Calculated properties

amorphous In-Ga-O with In:Ga = 3:1, O atom (bonded to 3 In; 3.83 Å from the defect) at interstitial H (charge -1; as H on metal; nearest metals In at 1.8 Å, In at 2.0 Å, Ga at 2.4 Å, In at 2.9 Å and In at 3.5 Å) by DFT (r2SCAN) (remark: such values missed their lab check; a learned potential made the glass; usually not the lowest form at this charge; includes a lasting rearrangement of the glass) → quadrupole coupling C_Q of ¹⁷O 6.23 MHz, field-gradient asymmetry η 0.41
reaction Mo((CH3)3CN)2(N(CH3)2)2* → Mo((CH3)3CN)2(CH3NCH2)(N(CH3)2)* + H* on Mo(110) precovered with 9.1 O per nm², A = 1.75 nm² by rev-vdW-DF2 (remark: this method missed its lab check on clean surfaces' barriers; the barrier may be too high, as the path starts above the reactants' lowest state; the layer rearranges into a higher form than its reference, and a lower one may exist) → energy of the transition state relative to the gas-phase reactant -2.39 eV, energy of the transition state less that on the clean surface, both relative to the gas 1.87 eV